First-principles data

compound & symmetry & system & method & computed smallest direct gap [eV] \\
\hline
BiTlSeTe & R3m, no. 160 & (11-20) facet, 6.6 Å film & HSE06@PBE & 0.772 \\